DFT results

[r²SCAN, from the Fermi surface] tetragonal InPt5Si [P4/mmm, no. 123]: average plasma frequency ωp = 4.61 eV
[r²SCAN, from the Fermi surface] Pt5TlSi [P4/mmm]: average plasma frequency ωp = 4.48 eV